Simulation summary

* a free-standing (011) film of 6 cation layers cut from polar orthorhombic (Pca21) Hf0.5Zr0.5O2, polar axis c, Hf and Zr in alternate planes, with 1 × (OH⁻ added on the positive face and H⁺ added on the negative face) per 37 Å² cell: HSE06 on r2SCAN+rVV10 geometries (remark: not checked against measurements; sensitive to the arrangement of H) E_vac(P+ face) − E_vac(P− face) 1.25 eV, ionisation energy change ΔIE from the bare film (bulk band-edge reference, two-face average) -0.13 eV
* aqueous cleavage of the Si-H bond of Si-H at a corner of a ten-atom cage cut from silicon and capped with H, as on a (111) face (a cluster model of silicon) by water, 3 further explicit waters, in pure water, associative path: LC-ωPBE-D3(BJ)/SMD//B3LYP-D4 (remark: this method missed its lab check; the change with temperature is unreliable) log10 of the per-bond transition state theory rate in s⁻¹ at 80 °C in pure H2O -11.1, log10 of the per-bond transition state theory rate in s⁻¹ at 160 °C in pure H2O -8.3